α-elemental boron, Fe on a lattice site (6-fold site), 1 of 48 replaced by DFT-PBEsol (remark: doubtful: the moment doesn't fit the electron count, so bands are partly filled on this k-mesh) => computed energy gap between occupied and unoccupied states 0.000 eV